Simulation summary

| Formula | Symmetry | System | Functional | Remark | Force constant k of the Cu–O stretch (3 nearest O atoms) [eV/Å²] | Bond-stretching force constant k between Cu and its nearest In neighbor [eV/Å²] | Cu–O stretching force constant for the 4th to 6th nearest O atoms [eV/Å²] | k_stretch(Cu–In) for the 2nd–4th closest In atoms to Cu [eV/Å²] |
|---|---|---|---|---|---|---|---|---|
| bixbyite diindium trioxide | Ia3̄, No. 206 | copper interstitial, q = +1 | PBEsol | rough, as an atom is too loosely held to be harmonic | 1.5 | 6.7 | -0.1 | 4.0 |